MACE-MPA-0 (machine-learned potential) run on In₃Ga₃As₂P₄ in Cm, monoclinic finished: G_H = 30.62 GPa, E_Hill = 79.44 GPa, highest Gamma-point phonon wavenumber of the calculated cell = 340.4 cm^-1, InGaAs₂–InGaP₂ mixing energy (R3m endmembers as reference) = -5.325 meV atom⁻¹
rigid-ion Morse (force field) run on ZrGeO₄ (zirconium germanate) in Cmmm, orthorhombic finished: G_H = 135.3 GPa, E_Hill = 348.6 GPa
GGA-PBEsol run on MgZnHf₄N₆I₂ in I4/mmm, tetragonal finished: G_H = 61.59 GPa, E_Hill = 158.4 GPa, highest Gamma-point phonon wavenumber of the calculated cell = 674.6 cm^-1, MgHf₂N₃I–ZnHf₂N₃I mixing energy (P4/mmm endmembers as reference) = -0.751 meV atom⁻¹, ν_H = 0.286, speed of sound (longitudinal, polycrystalline) = 4.725 km s⁻¹
MACE-MPA-0 (machine-learned potential) run on Si7C in P-43m finished: G_H = 39.17 GPa, E_Hill = 101.2 GPa, mixing energy relative to C and Si in the Fd3̄m structure = 169.5 meV atom⁻¹, ν_H = 0.293, empirical-model Hv = 5.914 GPa, speed of sound (longitudinal, polycrystalline) = 7.312 km s⁻¹
PET-OMat-S (machine-learned potential) run on Co4HfZrSi4 in P4/mmm finished: G_H = 98.84 GPa, E_Hill = 250.5 GPa, elastic tensor component C11 = 288.1 GPa, elastic tensor component C12 = 130.6 GPa, elastic tensor component C13 = 118.3 GPa, elastic tensor component C33 = 303.2 GPa
PET-OMAD-S+D3(BJ) (machine-learned potential) run on In₅P₄Sb in R3m, rhombohedral finished: G_H = 19.80 GPa, E_Hill = 53.75 GPa, elastic tensor component C11 = 97.91 GPa, elastic tensor component C12 = 47.77 GPa, elastic tensor component C13 = 39.86 GPa, elastic tensor component C33 = 115.1 GPa
PET-OMAD-S (machine-learned potential) run on SnSi₄C₅ in Cm, monoclinic finished: G_H = 144.1 GPa, E_Hill = 346.2 GPa, highest Gamma-point phonon wavenumber of the calculated cell = 847.1 cm^-1, ν_H = 0.202, empirical-model Hv = 21.75 GPa, speed of sound (longitudinal, polycrystalline) = 9.494 km s⁻¹
SevenNet-0+D3(BJ) (machine-learned potential) run on SnGeSi₆O₁₆ in C2/m, monoclinic finished: G_H = 161.0 GPa, E_Hill = 402.6 GPa, highest Gamma-point phonon wavenumber of the calculated cell = 921.5 cm^-1, SnSi₃O₈–GeSi₃O₈ mixing energy (C2/m endmembers as reference) = 14.80 meV atom⁻¹, ν_H = 0.250, speed of sound (longitudinal, polycrystalline) = 9.897 km s⁻¹